DFT results

With DFT-PBEsol, we obtain for WMo3C4 [P-6m2] a ΔE_f of -0.23 eV/atom.

With DFT-PBEsol, we obtain for MgZrSiO5 [Cc] an ε_s of 13.0.

Calculations on InAl2PAs2 [Imm2] with PBEsol+D3(BJ) yield a calculated smallest valence-to-conduction band gap at the same k-point of 1.469 eV.

With DFT-r2SCAN, we obtain for hexagonal TaPdGe [P-6m2] a room-temperature resistivity of 62.3 μΩ cm.